{"formula": "amorphous SiO2 with 4.1 OH per nm²", "case": "etch step (*O)2Si(OH)2 + HF(g) + NH3(g) → (*O)SiF(OH)2 + *OH + NH3(g) (HF breaking the Si-O back bond, with NH3 as the proton's relay), at a site where one Si atom starts bonded to O at 1.60, O at 1.63, O at 1.64, O at 1.64 Å, 1.45 nm² cell", "xc": "RPBE//r²SCAN+rVV10", "remark": "r2SCAN+rVV10 missed its lab check on barriers; a better way to the gas may need less; a higher saddle may lie on the way; one patch of a glass that a learned potential made; one site of one small amorphous model; the saddle covers only a later part of the step; the surface is metastable, as it has a lower form", "max_(i<j) (Ej − Ei) along the reaction path, including desorption [eV]": 1.02}